DFT results

When an α-In2Se3 bilayer with inward-facing fourfold-coordinated sides along the AcBbA BcCaB → AcBbA CaAbC sliding path (sites lettered from the bottom, anions in capitals) is calculated with rev-vdW-DF2 (remark: not checked against measurements), the 2D elastic constant C11 of one layer is 66.2 N/m and the 2D elastic constant C12 of one layer is 25.6 N/m.